[HSE06 on r2SCAN geometries] non-crystalline InGaZnO₄, O atom (bonded to 2 Ga and 1 Zn at 1.86 to 2.01 Å), undefected host, quenched structure no. 8 (remark: such values missed their lab check; a learned potential made the glass): electric quadrupole coupling constant C_Q of the O-17 nucleus = 4.23 MHz
[r2SCAN with semicore states] amorphous indium zinc oxide with an atomic In:Zn ratio of 5:1, O atom (bonded to 4 In at 2.06 to 2.36 Å), undefected host, quenched structure no. 2 (remark: such values missed their lab check; a learned potential made the glass): electric quadrupole coupling constant C_Q of the O-17 nucleus = -2.38 MHz